bare (0001)-oriented cobalt surface, F atom (bonded to 3 Co of the surface; one of 3 alike) of reacted ClF3 (split into Cl (on Co) and 3 × F (on Co)), areal coverage of 1.19 per square nanometer | r2SCAN+rVV10 (remark: other products may be lower) | shortest adsorbate–surface F–Co distance 1.97 Å | longest F–Co bond length to the surface 2.10 Å | z − z(top heavy atom of the adsorbate-free surface) 1.5 Å